Simulation summary

TiSSe (P-3m1), on the lattice of SnSSe by r2SCAN+rVV10 (remark: doubtful: so small a gap may close between the k-points) => calculated bandgap 0.06 eV